Simulation summary

1. a-InGaZnO4 model prepared by cooling at 3 K/ps, O atom (bonded to 1 In, 1 Ga and 2 Zn; 3.12 Å from the defect) at interstitial H (charge -1; as H on metal; nearest metals Zn at 1.6 Å, Zn at 1.8 Å, Ga at 2.8 Å, Ga at 3.0 Å and In at 3.1 Å): r2SCAN (remark: such values missed their lab check; a learned potential made the glass; usually not the lowest form at this charge) ¹⁷O NMR quadrupolar coupling parameter C_Q -3.53 MHz, EFG asymmetry parameter η 0.48
2. Si2H6 on the (101) face of low-cristobalite SiO2 bearing 4.9 single silanol groups per nm², molecular adsorbate, areal density 0.61 nm⁻²: HSE06-D3//r2SCAN+rVV10 (remark: the same calculation in r2SCAN+rVV10 missed its lab check) adsorbate binding energy Eb (more negative = stronger binding) -0.43 eV
3. gaseous GeF(NH2)3, name: triaminofluorogermane: PBE0-D3(BJ)//ωB97X-D3(BJ) (remark: not checked against measurements; the ion is at best metastable) EA (adiabatic) -0.43 eV, anion vertical detachment energy 1.68 eV
4. S + Tl system (two neutral atoms in free space), lowest state found, classical two-body scattering using the repulsive portion of V(R), COM collision energy: scalar-relativistic PBE0 (remark: not checked against measurements) momentum-transfer cross section at 100 eV 4.34 Å², momentum-transfer cross section at 300 eV 2.69 Å², momentum-transfer cross section at 1000 eV 1.46 Å², momentum-transfer cross section at 3000 eV 0.743 Å²